(001)-oriented C12H8Ca2O6 surface in P2_1/c, No. 14, top layer H2O (out of C2H2O), then CaC2H, C, 2 C (out of C2H2O) and CO2
functional: r2SCAN+rVV10
tensile surface stress averaged over directions: 0.2 N/m